DFT results

- trichloromethane (CHCl3) (Pnma): r²SCAN+rVV10 calculated direct gap E_g^dir 4.99 eV
- VPd6Sb (P4/mmm): r2SCAN meta-GGA V spin moment magnitude (with SOC) 1.88 Bohr magnetons